Formula & Case & Functional & Remark & Binding energy per atom against isolated adatoms (positive if bound) [eV] & Energy to detach one atom as an isolated adatom [eV] \\
\hline
5-atom Sb cluster on clean Si(100), p(2×2) asymmetric-dimer reconstruction & lowest-energy geometry found, no chemical reaction with the support & rev-vdW-DF2 & the same calculation in r2SCAN+rVV10 missed its lab check; the intact adatom is only metastable & 0.45 & -0.13 \\